Within GGA-PBE, GaTlPAs (P3m1, no. 156) (+2% uniaxial strain along [0001]) (remark: doubtful) is found to have a D(E) averaged from about 0.2 eV below to about 0.2 eV above E$_{F}$ of 0.048 states/eV per atom.

Within GGA-PBEsol, perovskite MgKF$_{3}$ (Pm$\bar{3}$m, no. 221) (+2% biaxial strain in the (001) plane) is found to have a strain energy per atom of 4.242 meV atom⁻¹ and an average in-plane stress (tensile positive) of 2.805 GPa.